DFT results

Crystal; Symmetry; Functional; Remark; Result
NbTiCAs; P-6m2; DFT (r2SCAN); -; average interband dielectric loss factor ε″ over the 800–2500 nm band 39
AgCuBa2N; P21/m; r2SCAN+rVV10; -; E_f -0.34 eV per atom
OsKH2Cl8; P-1; r2SCAN+rVV10; -; atomic volume 22.8 A^3/atom
TlPbPS4; P21/m; r2SCAN+rVV10; -; "nearest-neighbour P–S distance 2.04 Å; nearest-neighbour Pb–S distance 2.88 Å; nearest-neighbour Tl–S distance 3.19 Å"
UAu2Rb2Te4; C2/m; r2SCAN+rVV10; -; "mean Bader charge on rubidium atoms 0.80 e; mean Bader charge on gold atoms -0.49 e; mean Bader charge on uranium atoms 1.76 e; mean Bader charge on tellurium atoms -0.59 e"
AlNi2La6; Immm; DFT (r2SCAN); -; "imaginary part of the interband dielectric function at 0.5 eV 86; imaginary part of the interband dielectric function at 0.75 eV 64; imaginary part of the interband dielectric function at 1 eV 48; imaginary part of the interband dielectric function at 1.25 eV 36; imaginary part of the interband dielectric function at 1.5 eV 30; imaginary part of the interband dielectric function at 2 eV 21"
RhCo2Sc4; R-3m; DFT (r2SCAN); -; "nearest-neighbour Sc–Co distance 2.67 Å; nearest-neighbour Sc–Rh distance 2.75 Å"
Ga8Fe4Sc; I4/mmm; DFT (r2SCAN); -; "Vzz(Sc) 2.40 ×10²¹ V/m²; Sc quadrupolar asymmetry parameter ηQ 0.00; unsigned quadrupole coupling constant (QCC) of Sc 12.7 MHz; highest-frequency Sc NQR line 2.73 MHz; Vzz(Fe) -1.69 ×10²¹ V/m²; Fe quadrupolar asymmetry parameter ηQ 0.61"
Al7Ni5Y; Imm2; DFT (r2SCAN); -; "elastic modulus c44 81.2 GPa; elastic modulus c55 75.3 GPa; elastic modulus c66 82.8 GPa"
Rh3Zr2Si4; Cmce; DFT (r2SCAN); -; "Zr 4d orbital occupancy per atom 3.2; band center ε_4d − EF of occupied Zr states -2.57 eV; Rh 4d orbital occupancy per atom 8.4; band center ε_4d − EF of occupied Rh states -3.53 eV; Si 3p orbital occupancy per atom 2.8; band center ε_3p − EF of occupied Si states -4.11 eV"
Cm4NiRh3; Pmm2; DFT (r2SCAN); -; E_f -0.66 eV per atom
Cu2CaK2Cl6; C2/m; r2SCAN+rVV10; -; "mean Bader charge on potassium atoms 0.88 e; mean Bader charge on calcium atoms 1.58 e; mean Bader charge on copper atoms 0.60 e; mean Bader charge on chlorine atoms -0.75 e"
PtIr2La4; I-42d; DFT (r2SCAN); -; "Vzz(La) -5.22 ×10²¹ V/m²; La quadrupolar asymmetry parameter ηQ 0.44; unsigned quadrupole coupling constant (QCC) of La 26.0 MHz; highest-frequency La NQR line 5.46 MHz"
YMgPd2In4; Amm2; DFT (r2SCAN); -; "In 5p orbital occupancy per atom 2.3; band center ε_5p − EF of occupied In states -3.01 eV"
K4Ge2O[B4O8(OH)]2; C2/c; DFT (r2SCAN); -; "hole effective mass along a 10 m₀; hole effective mass along the b axis 35 m₀"
Bi2GaLa5; Pbam; r2SCAN+rVV10; -; "d ln μ/d ln V of the magnetic moment μ 3.45; inverse volume compressibility 45.5 GPa"
CuRuLa2N; P4/mmm; DFT (r2SCAN); -; "absorption cross section per unit volume of a small sphere in water from 400 to 700 nm 22 μm²/μm³; absorption cross section per unit volume of a small sphere in water from 700 to 1350 nm 5.2 μm²/μm³"
CuHf2; C2/m; DFT (r2SCAN); -; "imaginary part of the interband dielectric function at 0.5 eV 56; imaginary part of the interband dielectric function at 0.75 eV 45; imaginary part of the interband dielectric function at 1 eV 40; imaginary part of the interband dielectric function at 1.25 eV 33; imaginary part of the interband dielectric function at 1.5 eV 33; imaginary part of the interband dielectric function at 2 eV 22"
Al3Ru2Co; P4/mmm; DFT (r2SCAN); -; "unscreened Drude plasma energy 5.41 eV; lowest plasmon frequency 22.95 eV; localised surface plasmon Q factor (−ε1/ε2) for 633 nm light 0.19; solar absorptance of an opaque sample 40 %; light transmittance τv of a 10 nm layer 42 %; average interband dielectric loss factor ε″ over the 800–2500 nm band 24"
NaErW2O8; I-4; DFT (r2SCAN); 4f levels left out; "hull distance 0.0 meV atom⁻¹; ρ 7.67 g/cm3; E_form (SOC) -2.736 eV per atom"
AuKTe; Pmma; r2SCAN+rVV10; -; "K 3p orbital occupancy per atom 6.0; DOS-weighted average of E − E_VBM over occupied K 3p states -14.43 eV; Au 5d orbital occupancy per atom 9.8; DOS-weighted average of E − E_VBM over occupied Au 5d states -4.10 eV; Te 5s orbital occupancy per atom 1.8; DOS-weighted average of E − E_VBM over occupied Te 5s states -11.10 eV"
Sr2TlKBr6; R3; r2SCAN+rVV10 shifted to the HSE06 gap; -; "direct absorption onset at α = 1 μm⁻¹ 5.07 eV; calculated absorption onset relative to the band gap 0.03 eV; direct absorption onset at α = 10 μm⁻¹ 5.46 eV; α_dir(589 nm) 0.00 per μm; η_max of an ideal 0.5 μm thick solar cell (direct transitions only) 0.0 %"
Ga3Ti2Hf3; P63/mcm; DFT (r2SCAN); -; calculated fundamental gap including spin–orbit effects 0.00 eV
half-Heusler NiTiSb; -; DFT (r2SCAN); -; "d ln μ/d ln V of the magnetic moment μ 4.83; inverse volume compressibility 131 GPa"
ZnAu2NiSc4; R-3m; DFT (r2SCAN); -; total DOS at the Fermi energy calculated with SOC 0.56 per eV per atom
GaZnAg2Ca4; R-3m; DFT (r2SCAN); metallic, and in good metals electrons carry most of the heat; "Pugh's ratio B/G 1.62; longitudinal acoustic velocity 4.14 km s⁻¹; transverse wave speed cT 2.41 km s⁻¹; average speed of sound 2.67 km s⁻¹; Debye temp. 273 K; κL,min 0.59 W/(m·K)"
AlPt6Sr2B; R-3m; DFT (r2SCAN); -; "width of the photon-energy range with hyperbolic dispersion 0.00 eV; average interband dielectric loss factor ε″ over the 800–2500 nm band 21"
InRh3C; Pm-3m; DFT (r2SCAN); -; "C 2p orbital occupancy per atom 3.1; band center ε_2p − EF of occupied C states -6.13 eV"
RbSb2; C2/m; r2SCAN+rVV10; -; E_f -0.40 eV per atom
La2YRh4As3; P-4m2; DFT (r2SCAN); -; "ħω_p 1.92 eV; root-mean-square Fermi velocity 2.37 ×10⁵ m/s; ρ0λ product 34.2 ×10⁻¹⁶ Ω m²; minimum plasma energy ħω_p 1.34 eV; highest plasma frequency ωp in any direction 2.16 eV; product of resistivity and electron mean free path along the most favourable axis 26.5 ×10⁻¹⁶ Ω m²"
W4VNb; P4/mmm; DFT (r2SCAN); -; compression modulus 274 GPa
C3H5F6FeN4O3P; P-1; hybrid DFT (HSE06); -; "calculated Eg^dir 3.26 eV; calculated fundamental gap including spin–orbit effects 3.25 eV"